DFT results

crystal; symmetry; case; method; remark; result
Mg2Al2S5; P-3m1; Sc on Mg's site, in the growth that favours it most; r2SCAN+rVV10 with HSE06 band edges; -; formation energy for E_F in the middle of the band gap -0.72 eV
2H-MoS2; P63/mmc; N on S's site next to Nb on Mo's site; HSE; -; "complex binding energy for Fermi energy at the valence band edge (energy cost of separating the pair) 0.31 eV; complex binding energy for Fermi energy at mid-gap (energy cost of separating the pair) -0.40 eV; complex binding energy for Fermi energy at the conduction band edge (energy cost of separating the pair) -0.50 eV; complex binding energy for neutral pair from neutral constituents (energy cost of separating the pair) 0.31 eV"
NaPrO2; I41/amd; Pr vacancy, in the growth that favours it most; r2SCAN with HSE06 band edges; -; formation energy for E_F in the middle of the band gap 1.74 eV
gallium antimonide (GaSb); -; defect pair of a Sb vacancy defect and Te incorporated on the Sb sublattice; r²SCAN; "the host may rearrange around Te_Sb–v_Sb(+2); Te_Sb–v_Sb can rearrange into a lower defect; v_Sb can rearrange into a lower defect"; complex binding energy for (Te_Sb-Vac_Sb)^{+2} formed from Te_Sb^{+1} + Vac_Sb^{+1} (energy cost of separating the pair) 0.02 eV
Li3HoSb2; P-3m1; Ho antisite on the Li site, site 1a at 0 0 0, in the growth that favours it most; r2SCAN with HSE06 band edges; further charges may be stable; formation energy for E_F in the middle of the band gap 0.67 eV
K2CdSb(SH)S3(001) surface; P-1; top layer K, then Sb, from the bulk band edges; r2SCAN+rVV10; -; E_vac − E_CBM 1.66 eV
monoclinic hafnium oxide; -; defect pair of Nb incorporated on the Hf sublattice and Al incorporated on the Hf sublattice; PBE0; -; "E(+1/0) - E_VBM 1.00 eV; E(0/−1) - E_VBM 4.49 eV; E(−1/−2) - E_VBM 5.09 eV"
C; Fd-3m; Mg on C's site next to S on C's site; r²SCAN; -; "complex binding energy for (Mg_C-S_C)^{+2} formed from Mg_C^{0} + S_C^{+2} (energy cost of separating the pair) 2.45 eV; complex binding energy for (Mg_C-S_C)^{+1} formed from Mg_C^{-1} + S_C^{+2} (energy cost of separating the pair) 4.36 eV; complex binding energy for (Mg_C-S_C)^{0} formed from Mg_C^{-1} + S_C^{+1} (energy cost of separating the pair) 5.50 eV; complex binding energy for (Mg_C-S_C)^{-2} formed from Mg_C^{-2} + S_C^{0} (energy cost of separating the pair) 2.02 eV"